DFT results

compound & symmetry & case & functional & remark & isotropic hyperfine constant A$_{iso}$ of ²³Na [MHz] & anisotropic HFCC b for Na-23 (A$_{parallel}$ = a + 2b) [MHz] \\
\hline
wurtzite ZnO & P63mc & N on O's site next to Na on Zn's site, charge -1, spin 1/2, about C3v symmetry, nucleus: Na with 3 O at 2.16 to 2.17 Å and 1 N at 2.30 Å, part of the defect, 2.3 Å from the atom with the most spin & PBEsol on HSE06 geometries & the isotropic part lacks core polarization & 28.1 & 8.50 \\